Task: estimate the DFT-r2SCAN result for the (11-20) facet of trigonal ordered Hf$_{0.75}$Ti$_{0.25}$As (space group P3m1, No. 156) (slab thickness = 3.7 Å) (remark: doubtful).
Answer: work function φ 4.67 eV